DFT results

formula & space group & theory & result \\
\hline
orthorhombic CoTiAs & Pnma & DFT-r2SCAN & calculated density 7.57 g cm⁻³; energy relative to competing phases 95 meV atom⁻¹; cohesive energy 4.86 eV per atom; total density of states (TDOS) at EF 0.19 per eV per atom \\
monoclinic Zr6As2O & C2/m & DFT-r2SCAN & heat of formation -1.3 eV per atom \\
tsumoite (bismuth monotelluride) & - & r2SCAN+rVV10 & net magnetic moment μ 0.0 μB per atom \\
orthorhombic NpSeS & Cmcm & DFT-r2SCAN & max. atomic moment 3.51 μ_B; μ_0M_s 0.61 T; spin polarization ratio at the Fermi energy (absolute value) 92 % \\
EuNiPt & P63/mmc & DFT-PBE & calculated density 10.84 g cm⁻³; energy relative to competing phases 57 meV atom⁻¹; cohesive energy 4.67 eV per atom; total density of states (TDOS) at EF 1.87 per eV per atom \\
SrCuGe & P63/mmc & DFT-r2SCAN & calculated density 5.30 g cm⁻³; energy relative to competing phases 18 meV atom⁻¹; cohesive energy 3.65 eV per atom; total density of states (TDOS) at EF 0.74 per eV per atom \\
Mn5O8 & R-3m & r2SCAN+U & heat of formation -1.9 eV per atom \\
tetragonal Cu2LiCsSe3 & P42/mmc & DFT-r2SCAN & net magnetic moment μ 0.0 μB per atom \\
tetragonal CdBa2Si2O7 & P-421m & DFT-r2SCAN & net magnetic moment μ 0.0 μB per atom \\
trigonal MnLi2TeO6 & P-31c & DFT-r2SCAN & energy change from FM to the most stable non-FM ordering -5.8 meV per magnetic atom \\
monoclinic Cr2CoSe4 & C2/m & DFT-r2SCAN & energy separation between spin-up and spin-down conduction band minima 0.00 eV \\
orthorhombic SrRaI4 & P212121 & HSEsol & net magnetic moment μ 0.0 μB per atom \\
monoclinic TlOs2O8P & C2 & DFT-r2SCAN & energy change from FM to the most stable non-FM ordering -129 meV per magnetic atom \\
monoclinic AuCu2KF8 & C2/m & DFT-r2SCAN & max. atomic moment 0.75 μ_B; μ_0M_s 0.00 T; energy change from FM to the most stable non-FM ordering -38 meV per magnetic atom \\
tetragonal MgBiO2I & P4mm & r2SCAN+rVV10 & net magnetic moment μ 0.0 μB per atom \\
rhombohedral Mn4CdO5 & R-3m & r2SCAN+U & volume 11 Å³/atom \\